| Crystal | Symmetry | System | Method | Remark | Result |
|---|---|---|---|---|---|
| sapphire (aluminum oxide) | - | Ca–Cl defect pair (Ca_Al–Cl_O), ground-state structure at each charge state q | HSE06 | the supercell may bias an open shell's anisotropy; not checked against measurements | change in defect formation energy at -1.5% volumetric strain under hydrostatic deformation, charge state +1, Fermi level at the VBM 554 meV; change in defect formation energy at +1.5% volumetric strain under hydrostatic deformation, charge state +1, Fermi level at the VBM -546 meV; E_form(ε_biax = -2%) − E_form(ε_biax = 0), (001) plane, q = +1, EF = EV 1316 meV; E_form(ε_biax = +2%) − E_form(ε_biax = 0), (001) plane, q = +1, EF = EV -1071 meV; ΔE_form (-1% strain, uniaxial stress ∥ [100], q = +1, EF at VBM, most stable orientation) 178 meV; ΔE_form (+1% strain, uniaxial stress ∥ [100], q = +1, EF at VBM, most stable orientation) -230 meV |
| wurtzite zinc(II) oxide | - | In–N defect pair (In_Zn–N_O), ground-state structure at each charge state q | HSE06 | not checked against measurements | change in defect formation energy at -1.5% volumetric strain under hydrostatic deformation, charge state +1, Fermi level at the VBM 134 meV; change in defect formation energy at +1.5% volumetric strain under hydrostatic deformation, charge state +1, Fermi level at the VBM -131 meV; E_form(ε_biax = +2%) − E_form(ε_biax = 0), (001) plane, q = +1, EF = EV -317 meV; ΔE_form (-1% strain, uniaxial stress ∥ [100], q = +1, EF at VBM, most stable orientation) 58 meV; ΔE_form (+1% strain, uniaxial stress ∥ [100], q = +1, EF at VBM, most stable orientation) -33 meV |
| rhombohedral LAO | R-3c, No. 167 | Ca–H defect pair (Ca_La–H_i), ground-state structure at each charge state q | HSE06 | rough, as the host's stress is far from linear; the pair may not be bound; not checked against measurements | change in defect formation energy at -1.5% volumetric strain under hydrostatic deformation, charge state -2, Fermi level at the VBM 93 meV; change in defect formation energy at +1.5% volumetric strain under hydrostatic deformation, charge state -2, Fermi level at the VBM -94 meV; E_form(ε_biax = +2%) − E_form(ε_biax = 0), (001) plane, q = -2, EF = EV -272 meV; ΔE_form (-1% strain, uniaxial stress ∥ [100], q = -2, EF at VBM, most stable orientation) -189 meV |
| ZB gallium(III) arsenide | - | Ga–H defect pair (Ga_As–H_i), ground-state structure at each charge state q | HSE06 | the spin is unsure | change in defect formation energy at -1.5% volumetric strain under hydrostatic deformation, charge state +1, Fermi level at the VBM 106 meV; change in defect formation energy at +1.5% volumetric strain under hydrostatic deformation, charge state +1, Fermi level at the VBM -109 meV; formation energy relative to the unstrained crystal at -2% biaxial strain in the (001) plane, most stable orientation, defect charge +1, Fermi energy at the valence band edge 175 meV; formation energy relative to the unstrained crystal at +2% biaxial strain in the (001) plane, most stable orientation, defect charge +1, Fermi energy at the valence band edge -75 meV; ΔE_form (-1% strain, uniaxial stress ∥ [110], q = +1, EF at VBM, most stable orientation) 37 meV; ΔE_form (+1% strain, uniaxial stress ∥ [110], q = +1, EF at VBM, most stable orientation) -40 meV |
| zircon-type ZrSiO4 | - | La–P defect pair (La_Zr–P_Si), ground-state structure at each charge state q | HSE06 | the supercell may bias an open shell's anisotropy; not checked against measurements | change in defect formation energy at -1.5% volumetric strain under hydrostatic deformation, charge state +1, Fermi level at the VBM 350 meV; change in defect formation energy at +1.5% volumetric strain under hydrostatic deformation, charge state +1, Fermi level at the VBM -346 meV; E_form(ε_biax = -2%) − E_form(ε_biax = 0), (001) plane, q = +1, EF = EV 646 meV; E_form(ε_biax = +2%) − E_form(ε_biax = 0), (001) plane, q = +1, EF = EV -586 meV; ΔE_form (-1% strain, uniaxial stress ∥ [100], q = +1, EF at VBM, most stable orientation) 134 meV; ΔE_form (+1% strain, uniaxial stress ∥ [100], q = +1, EF at VBM, most stable orientation) -166 meV |
| ordered Hf0.5Zr0.5O2 | Pc, No. 7 | Ga–Ti defect pair (Ga_Hf–Ti_Hf), ordered phase of the alloy, minimum-energy defect configuration at each q | HSE06 | the pair may not be bound; the supercell may bias an open shell's anisotropy; not checked against measurements | change in defect formation energy at -1.5% volumetric strain under hydrostatic deformation, charge state -3, Fermi level at the VBM 95 meV; change in defect formation energy at +1.5% volumetric strain under hydrostatic deformation, charge state -3, Fermi level at the VBM -99 meV; E_form(ε_biax = -2%) − E_form(ε_biax = 0), (001) plane, q = -3, EF = EV 39 meV; E_form(ε_biax = +2%) − E_form(ε_biax = 0), (001) plane, q = -3, EF = EV -199 meV; ΔE^f (q = -3, EF = Ev, σ ∥ [100], ε = -1%) -29 meV; ΔE^f (q = -3, EF = Ev, σ ∥ [100], ε = +1%) 7 meV |
| zinc-blende InP | F-43m | vanadium (V, which isn't a vacancy) on In's site, in its lowest form at each charge | HSE06 | - | hydrostatic strain-induced shift in formation energy for charge state q = 0 at ΔV/V = -1.5% -65 meV; hydrostatic strain-induced shift in formation energy for charge state q = 0 at ΔV/V = +1.5% 62 meV; formation enthalpy change of the defect in charge state 0 with -2% equibiaxial strain in the (001) plane -88 meV; formation enthalpy change of the defect in charge state 0 with +2% equibiaxial strain in the (001) plane 72 meV; strain-induced shift in formation energy for charge state q = 0, uniaxial stress along [110], ε = -1% -21 meV; strain-induced shift in formation energy for charge state q = 0, uniaxial stress along [110], ε = +1% 18 meV |
| 3C-SiC | F-43m | Al on Si's site next to Al on Si's site, in its lowest form at each charge | HSE06 | the pair may not be bound; not checked against measurements | change in defect formation energy at -1.5% volumetric strain under hydrostatic deformation, charge state -2, Fermi level at the VBM 173 meV; change in defect formation energy at +1.5% volumetric strain under hydrostatic deformation, charge state -2, Fermi level at the VBM -172 meV; formation energy relative to the unstrained crystal at -2% biaxial strain in the (001) plane, most stable orientation, defect charge -2, Fermi energy at the valence band edge 100 meV; formation energy relative to the unstrained crystal at +2% biaxial strain in the (001) plane, most stable orientation, defect charge -2, Fermi energy at the valence band edge -632 meV; ΔE_form (-1% strain, uniaxial stress ∥ [110], q = -2, EF at VBM, most stable orientation) -69 meV; ΔE_form (+1% strain, uniaxial stress ∥ [110], q = -2, EF at VBM, most stable orientation) -165 meV |
| monoclinic hafnia | - | Sc–Sc defect pair (Sc_Hf–Sc_Hf), ground-state structure at each charge state q | HSE06 | the pair may not be bound; not checked against measurements | change in defect formation energy at -1.5% volumetric strain under hydrostatic deformation, charge state -2, Fermi level at the VBM 49 meV; change in defect formation energy at +1.5% volumetric strain under hydrostatic deformation, charge state -2, Fermi level at the VBM -20 meV; E_form(ε_biax = -2%) − E_form(ε_biax = 0), (001) plane, q = -2, EF = EV 205 meV; E_form(ε_biax = +2%) − E_form(ε_biax = 0), (001) plane, q = -2, EF = EV -138 meV; ΔE^f (q = -2, EF = Ev, σ ∥ [100], ε = -1%) 88 meV; ΔE^f (q = -2, EF = Ev, σ ∥ [100], ε = +1%) -85 meV |
| diamond cubic silicon | Fd-3m, No. 227 | S-vacancy complex (S_Si–V_Si), ground-state structure at each charge state q | HSE06 | the spin is unsure | hydrostatic strain-induced shift in formation energy for charge state q = 0 at ΔV/V = -1.5% -227 meV; hydrostatic strain-induced shift in formation energy for charge state q = 0 at ΔV/V = +1.5% 200 meV; change in defect formation energy at +2% biaxial strain in the (001) plane, most favorable orientation, charge state 0 117 meV; formation energy at +1% strain under [110] uniaxial stress relative to the unstrained crystal, charge state 0, energetically most favourable orientation -4 meV |
| diamond (carbon) | - | N–Sn defect pair (N_C–Sn_C), ground-state structure at each charge state q | HSE06 | - | hydrostatic strain-induced shift in formation energy for charge state q = 0 at ΔV/V = -1.5% 787 meV; hydrostatic strain-induced shift in formation energy for charge state q = 0 at ΔV/V = +1.5% -769 meV; change in defect formation energy at -2% biaxial strain in the (001) plane, most favorable orientation, charge state 0 1512 meV; change in defect formation energy at +2% biaxial strain in the (001) plane, most favorable orientation, charge state 0 -1961 meV; formation energy at -1% strain under [110] uniaxial stress relative to the unstrained crystal, charge state 0, energetically most favourable orientation 346 meV; formation energy at +1% strain under [110] uniaxial stress relative to the unstrained crystal, charge state 0, energetically most favourable orientation -573 meV |
| beta-silicon nitride | - | Hf–vacancy defect pair (Hf_Si–V_N), ground-state structure at each charge state q | HSE06 | not checked against measurements | change in defect formation energy at -1.5% volumetric strain under hydrostatic deformation, charge state -1, Fermi level at the VBM 204 meV; change in defect formation energy at +1.5% volumetric strain under hydrostatic deformation, charge state -1, Fermi level at the VBM -214 meV; E_form(ε_biax = -2%) − E_form(ε_biax = 0), (001) plane, q = -1, EF = EV 383 meV; E_form(ε_biax = +2%) − E_form(ε_biax = 0), (001) plane, q = -1, EF = EV -547 meV; ΔE_form (-1% strain, uniaxial stress ∥ [100], q = -1, EF at VBM, most stable orientation) 27 meV; ΔE_form (+1% strain, uniaxial stress ∥ [100], q = -1, EF at VBM, most stable orientation) -147 meV |
| CuAu-I ordered In0.5Ga0.5As | P-4m2, No. 115 | Be–Te defect pair (Be_Ga–Te_As), ordered phase of the alloy, minimum-energy defect configuration at each q | HSE06 | not checked against measurements | hydrostatic strain-induced shift in formation energy for charge state q = 0 at ΔV/V = -1.5% -8 meV; hydrostatic strain-induced shift in formation energy for charge state q = 0 at ΔV/V = +1.5% 6 meV; formation enthalpy change of the defect in charge state 0 with -2% equibiaxial strain in the (001) plane -15 meV; formation enthalpy change of the defect in charge state 0 with +2% equibiaxial strain in the (001) plane 7 meV; formation enthalpy change of the defect in charge state 0 with uniaxial loading along the tetragonal-cell [100] direction to -1% strain, preferred orientation -12 meV; formation enthalpy change of the defect in charge state 0 with uniaxial loading along the tetragonal-cell [100] direction to +1% strain, preferred orientation -7 meV |
| baddeleyite (zirconium dioxide) | - | Cl–Ta defect pair (Cl_O–Ta_Zr), ground-state structure at each charge state q | HSE06 | not checked against measurements | change in defect formation energy at -1.5% volumetric strain under hydrostatic deformation, charge state -2, Fermi level at the VBM 176 meV; change in defect formation energy at +1.5% volumetric strain under hydrostatic deformation, charge state -2, Fermi level at the VBM -166 meV; E_form(ε_biax = -2%) − E_form(ε_biax = 0), (001) plane, q = -2, EF = EV 902 meV; E_form(ε_biax = +2%) − E_form(ε_biax = 0), (001) plane, q = -2, EF = EV -743 meV; ΔE^f (q = -2, EF = Ev, σ ∥ [100], ε = -1%) 148 meV; ΔE^f (q = -2, EF = Ev, σ ∥ [100], ε = +1%) -152 meV |
| zinc-blende ZnS | F-43m | Ag on Zn's site next to Na on Zn's site, in its lowest form at each charge | HSE06 | not checked against measurements | change in defect formation energy at -1.5% volumetric strain under hydrostatic deformation, charge state -1, Fermi level at the VBM 131 meV; change in defect formation energy at +1.5% volumetric strain under hydrostatic deformation, charge state -1, Fermi level at the VBM -131 meV; formation energy relative to the unstrained crystal at -2% biaxial strain in the (001) plane, most stable orientation, defect charge -1, Fermi energy at the valence band edge 3 meV; formation energy relative to the unstrained crystal at +2% biaxial strain in the (001) plane, most stable orientation, defect charge -1, Fermi energy at the valence band edge -298 meV; ΔE_form (-1% strain, uniaxial stress ∥ [110], q = -1, EF at VBM, most stable orientation) -50 meV; ΔE_form (+1% strain, uniaxial stress ∥ [110], q = -1, EF at VBM, most stable orientation) -81 meV |
| wurtzite aluminum nitride | - | Ge–Li defect pair (Ge_Al–Li_Al), ground-state structure at each charge state q | HSE06 | the spin is unsure; not checked against measurements | change in defect formation energy at -1.5% volumetric strain under hydrostatic deformation, charge state +1, Fermi level at the VBM 93 meV; change in defect formation energy at +1.5% volumetric strain under hydrostatic deformation, charge state +1, Fermi level at the VBM -99 meV; E_form(ε_biax = -2%) − E_form(ε_biax = 0), (001) plane, q = +1, EF = EV 15 meV; E_form(ε_biax = +2%) − E_form(ε_biax = 0), (001) plane, q = +1, EF = EV -69 meV; ΔE_form (-1% strain, uniaxial stress ∥ [100], q = +1, EF at VBM, most stable orientation) -22 meV; ΔE_form (+1% strain, uniaxial stress ∥ [100], q = +1, EF at VBM, most stable orientation) -25 meV |
| hafnon (hafnium orthosilicate) | - | Fe on the Hf site (Fe_Hf), ground-state structure at each charge state q | HSE06 | the spin is unsure; the supercell may bias an open shell's anisotropy; not checked against measurements | hydrostatic strain-induced shift in formation energy for charge state q = 0 at ΔV/V = -1.5% -52 meV; hydrostatic strain-induced shift in formation energy for charge state q = 0 at ΔV/V = +1.5% 38 meV; formation enthalpy change of the defect in charge state 0 with -2% equibiaxial strain in the (001) plane -245 meV; formation enthalpy change of the defect in charge state 0 with +2% equibiaxial strain in the (001) plane 112 meV; formation energy at -1% strain under [100] uniaxial stress relative to the unstrained crystal, charge state 0, energetically most favourable orientation -63 meV; formation energy at +1% strain under [100] uniaxial stress relative to the unstrained crystal, charge state 0, energetically most favourable orientation 23 meV |
| diamond-cubic germanium | - | C-vacancy complex (C_Ge–V_Ge), ground-state structure at each charge state q | HSE06 | the spin is unsure | change in defect formation energy at -1.5% volumetric strain under hydrostatic deformation, charge state -1, Fermi level at the VBM -226 meV; change in defect formation energy at +1.5% volumetric strain under hydrostatic deformation, charge state -1, Fermi level at the VBM 200 meV; formation energy relative to the unstrained crystal at -2% biaxial strain in the (001) plane, most stable orientation, defect charge -1, Fermi energy at the valence band edge -556 meV; formation energy relative to the unstrained crystal at +2% biaxial strain in the (001) plane, most stable orientation, defect charge -1, Fermi energy at the valence band edge 113 meV; ΔE_form (-1% strain, uniaxial stress ∥ [110], q = -1, EF at VBM, most stable orientation) -220 meV; ΔE_form (+1% strain, uniaxial stress ∥ [110], q = -1, EF at VBM, most stable orientation) -13 meV |
| zinc-blende gallium(III) phosphide | F-43m, No. 216 | Si–Si defect pair (Si_Ga–Si_Ga), ground-state structure at each charge state q | HSE06 | the pair may not be bound; not checked against measurements | change in defect formation energy at -1.5% volumetric strain under hydrostatic deformation, charge state +2, Fermi level at the VBM -47 meV; change in defect formation energy at +1.5% volumetric strain under hydrostatic deformation, charge state +2, Fermi level at the VBM 45 meV; formation energy relative to the unstrained crystal at -2% biaxial strain in the (001) plane, most stable orientation, defect charge +2, Fermi energy at the valence band edge 80 meV; formation energy relative to the unstrained crystal at +2% biaxial strain in the (001) plane, most stable orientation, defect charge +2, Fermi energy at the valence band edge 336 meV; ΔE_form (-1% strain, uniaxial stress ∥ [110], q = +2, EF at VBM, most stable orientation) 99 meV; ΔE_form (+1% strain, uniaxial stress ∥ [110], q = +2, EF at VBM, most stable orientation) 83 meV |
| cubic boron arsenide | F-43m, No. 216 | C–Si defect pair (C_As–Si_B), ground-state structure at each charge state q | HSE06 | not checked against measurements | hydrostatic strain-induced shift in formation energy for charge state q = 0 at ΔV/V = -1.5% -68 meV; hydrostatic strain-induced shift in formation energy for charge state q = 0 at ΔV/V = +1.5% 65 meV; change in defect formation energy at -2% biaxial strain in the (001) plane, most favorable orientation, charge state 0 -146 meV; change in defect formation energy at +2% biaxial strain in the (001) plane, most favorable orientation, charge state 0 125 meV; formation energy at -1% strain under [110] uniaxial stress relative to the unstrained crystal, charge state 0, energetically most favourable orientation -40 meV; formation energy at +1% strain under [110] uniaxial stress relative to the unstrained crystal, charge state 0, energetically most favourable orientation 26 meV |
| hexagonal gallium(III) nitride | - | Ge–Mg defect pair (Ge_Ga–Mg_Ga), ground-state structure at each charge state q | HSE06 | not checked against measurements | hydrostatic strain-induced shift in formation energy for charge state q = 0 at ΔV/V = -1.5% 27 meV; hydrostatic strain-induced shift in formation energy for charge state q = 0 at ΔV/V = +1.5% -28 meV; formation enthalpy change of the defect in charge state 0 with -2% equibiaxial strain in the (001) plane 76 meV; formation enthalpy change of the defect in charge state 0 with +2% equibiaxial strain in the (001) plane -95 meV; formation energy at -1% strain under [100] uniaxial stress relative to the unstrained crystal, charge state 0, energetically most favourable orientation 10 meV; formation energy at +1% strain under [100] uniaxial stress relative to the unstrained crystal, charge state 0, energetically most favourable orientation -22 meV |
| hexagonal lanthana | - | Ge–O defect pair (Ge_La–O_i), ground-state structure at each charge state q | HSE06 | the supercell may bias an open shell's anisotropy; not checked against measurements | change in defect formation energy at -1.5% volumetric strain under hydrostatic deformation, charge state +2, Fermi level at the VBM 122 meV; change in defect formation energy at +1.5% volumetric strain under hydrostatic deformation, charge state +2, Fermi level at the VBM -146 meV; E_form(ε_biax = -2%) − E_form(ε_biax = 0), (001) plane, q = +2, EF = EV -283 meV; E_form(ε_biax = +2%) − E_form(ε_biax = 0), (001) plane, q = +2, EF = EV 270 meV; ΔE_form (-1% strain, uniaxial stress ∥ [100], q = +2, EF at VBM, most stable orientation) -4 meV; ΔE_form (+1% strain, uniaxial stress ∥ [100], q = +2, EF at VBM, most stable orientation) -18 meV |
| rutile germania | P42/mnm, No. 136 | Tc on the Ge site (Tc_Ge), ground-state structure at each charge state q | HSE06 | the supercell may bias an open shell's anisotropy; not checked against measurements | change in defect formation energy at -1.5% volumetric strain under hydrostatic deformation, charge state +1, Fermi level at the VBM 103 meV; change in defect formation energy at +1.5% volumetric strain under hydrostatic deformation, charge state +1, Fermi level at the VBM -100 meV; E_form(ε_biax = -2%) − E_form(ε_biax = 0), (001) plane, q = +1, EF = EV 107 meV; E_form(ε_biax = +2%) − E_form(ε_biax = 0), (001) plane, q = +1, EF = EV -110 meV; ΔE^f (q = +1, EF = Ev, σ ∥ [100], ε = -1%) 8 meV; ΔE^f (q = +1, EF = Ev, σ ∥ [100], ε = +1%) -22 meV |
| beta-Ga2O3 | C2/m | Ge on Ga's site next to Zn on Ga's site, in its lowest form at each charge | HSE06 | not checked against measurements | hydrostatic strain-induced shift in formation energy for charge state q = 0 at ΔV/V = -1.5% 26 meV; hydrostatic strain-induced shift in formation energy for charge state q = 0 at ΔV/V = +1.5% -28 meV; formation enthalpy change of the defect in charge state 0 with -2% equibiaxial strain in the (001) plane 44 meV; formation enthalpy change of the defect in charge state 0 with +2% equibiaxial strain in the (001) plane -62 meV; strain-induced shift in formation energy for charge state q = 0, uniaxial stress along [100], ε = -1% 7 meV; strain-induced shift in formation energy for charge state q = 0, uniaxial stress along [100], ε = +1% -8 meV |
| low quartz (silicon dioxide) | - | S–vacancy defect pair (S_O–V_Si), ground-state structure at each charge state q | HSE06 | depends on the cell's size; not checked against measurements | change in defect formation energy at -1.5% volumetric strain under hydrostatic deformation, charge state -2, Fermi level at the VBM -10 meV; change in defect formation energy at +1.5% volumetric strain under hydrostatic deformation, charge state -2, Fermi level at the VBM 16 meV; E_form(ε_biax = -2%) − E_form(ε_biax = 0), (001) plane, q = -2, EF = EV 62 meV; E_form(ε_biax = +2%) − E_form(ε_biax = 0), (001) plane, q = -2, EF = EV -6 meV; ΔE_form (-1% strain, uniaxial stress ∥ [100], q = -2, EF at VBM, most stable orientation) -8 meV; ΔE_form (+1% strain, uniaxial stress ∥ [100], q = -2, EF at VBM, most stable orientation) -81 meV |
| cubic aluminum arsenide | - | Si–vacancy defect pair (Si_Al–V_As), ground-state structure at each charge state q | HSE06 | not checked against measurements | change in defect formation energy at -1.5% volumetric strain under hydrostatic deformation, charge state -1, Fermi level at the VBM -209 meV; change in defect formation energy at +1.5% volumetric strain under hydrostatic deformation, charge state -1, Fermi level at the VBM 179 meV; formation energy relative to the unstrained crystal at +2% biaxial strain in the (001) plane, most stable orientation, defect charge -1, Fermi energy at the valence band edge 22 meV; ΔE_form (-1% strain, uniaxial stress ∥ [110], q = -1, EF at VBM, most stable orientation) -214 meV; ΔE_form (+1% strain, uniaxial stress ∥ [110], q = -1, EF at VBM, most stable orientation) -42 meV |